When the CH⁻ + CHCC fragmentation channel in DEA to gaseous C4H2 (parent molecule: butadiyne) is calculated with CCSD(T)//ωB97X-D3(BJ) (remark: not checked against measurements), the thermochemical threshold at 0 K is 7.53 eV.
We ran detailed balance with unit sticking on rev-vdW-DF2 on Al(N(CH3)2)(CH3)2 adsorbed on Mo(110) (remark: this method missed its lab check on binding energies; some starts fell apart, so it may be short-lived) and found that its log10(k_des/s⁻¹) at 200 °C is -6.7, its log10(k_des/s⁻¹) at 300 °C is -2.2 and its log10(k_des/s⁻¹) at 400 °C is 0.9.
When the decomposition of surface-bound CH3N(CH)CH3 to surface-bound CH3N(C)CH3 and hydrogen adatom on Cu(111) is calculated with r²SCAN+rVV10//rev-vdW-DF2 (remark: the same calculation in rev-vdW-DF2 missed its lab check), the intrinsic activation energy of the surface step, from the adsorbed reactant is 0.58 eV.
When a neutral In atom interacting with a neutral Ta atom in vacuum (lowest-energy electronic solution found, head-on encounter, energy as E_CM) is calculated with scalar-relativistic Hartree-Fock (remark: not checked against measurements), the r_min at 300 eV is 0.978 Å, the r_min at 1000 eV is 0.735 Å and the r_min at 3000 eV is 0.541 Å.
We ran scalar-relativistic PBE0 on the Ar–Ar pair (neutral atoms, isolated) (lowest-lying state found, measured from the free-atom dissociation limit) (remark: the same calculation in r2SCAN missed its lab check on noble gases' repulsion below 80 eV) and found that its E_int at R = 1 Å is 94.64 eV, its E_int at R = 1.1 Å is 64.59 eV, its E_int at R = 1.2 Å is 46.43 eV, its E_int at R = 1.3 Å is 35.29 eV, its E_int at R = 1.4 Å is 27.20 eV and its E_int at R = 1.5 Å is 20.56 eV.
We ran r²SCAN on an O atom (bonded to 2 In and 2 Zn; to 3 In and 2 Zn without the defect; 2.65 Å from the defect) at an O vacancy holding one H (charge +1; as H on metal; the missing O was bonded to 3 In and 1 Zn; nearest metals In at 2.0 Å, In at 2.4 Å, In at 2.5 Å, Zn at 2.9 Å and In at 3.4 Å) in amorphous In-Ga-Zn oxide (In:Ga:Zn = 5:1:3) (remark: such values missed their lab check; a learned potential made the glass; the structure isn't a minimum in HSE06) and found that its ¹⁷O quadrupolar coupling constant C_Q is -1.86 MHz and its η_Q is 0.72.
We ran PBE0-D3(BJ)//ωB97X-D3(BJ) on the gas-phase electron-impact dissociative ionization e + CoS2 → CoS⁺ + S + 2e (remark: not checked against measurements; a ground state's spin is unsure) and found that its thermochemical threshold at 0 K is 11.01 eV.
When an O atom (bonded to 1 In and 2 Ga; 1.79 Å from the defect) at interstitial H (charge +1; as a hydroxyl; nearest metals In at 2.4 Å, Zn at 2.5 Å, Zn at 2.6 Å, In at 2.6 Å and Ga at 2.7 Å) in amorphous form of InGaZnO4 is calculated with HSE06 on r²SCAN geometries (remark: such values missed their lab check; a learned potential made the glass), the ¹⁷O quadrupolar coupling constant C_Q is 5.74 MHz.
We ran ωB97M-V//ωB97X-D3(BJ) on the gas-phase dissociative ionization e⁻ + ScEtCl2 → ScCl2 + C2H5⁺ + 2 e⁻ (remark: not checked against measurements; unsure, as CCSD(T) disagrees) and found that its thermochemical threshold at 0 K is 10.85 eV.
When SiGe (F-43m) with In on 3.12% of the Si sites (7.3×10²⁰ cm⁻³) (ordered alloy, periodic array of neutral dopants, at the undoped r2SCAN lattice, no spin-orbit coupling) is calculated with LAK on r²SCAN geometries (remark: not checked against measurements), the shift caused by doping in the lowest of the levels split from the top of the valence band is -0.728 eV, the spectral weight of the lowest VBM-derived level is 12 %, the ΔE on doping of the 2nd-lowest split VBM level is 0.190 eV and the spectral weight (SW) of the second lowest of the levels split from the top of the valence band is 86 %.
When monoclinic P21/c ZrO2 with 6.25% cation-site Ba doping and 3.12% of O sites vacant for charge compensation (film constrained in plane to the (111) net of the polar phase, biaxially strained by +2%, own lowest-energy orientation, alloy modeled by one Zr30Ba2O62 SQS) is calculated with r²SCAN (remark: not checked against measurements), the mean strain-clamped static permittivity, electronic plus ionic is 21.9, the static permittivity normal to the film at fixed strain, with its long axis at about 55° to the film's normal, its twofold axis at about 55° to the film's normal and the normal within its obtuse angle is 23.1, the mean electronic dielectric constant is 4.92, the smallest principal component of the clamped static dielectric tensor is 18.4, the intermediate principal value of the clamped static dielectric tensor is 23.4 and the largest eigenvalue of the static dielectric tensor at fixed strain is 24.0.
We ran GGA-PBEsol on polar orthorhombic (Pca21) HfO2 with Y on 6.25% of the cation sites and compensating vacancies on 1.56% of the O sites ((001) film at 0% biaxial strain, one quasi-random Hf30Y2O63 cell, single domain, axis 1 the long one and 3 along the polarization as counted from fluorite) (remark: not checked against measurements) and found that its elastic stiffness coefficient c44 (Voigt notation) is 85 GPa, its elastic stiffness coefficient c55 (Voigt notation) is 81 GPa and its elastic stiffness coefficient c66 (Voigt notation) is 118 GPa.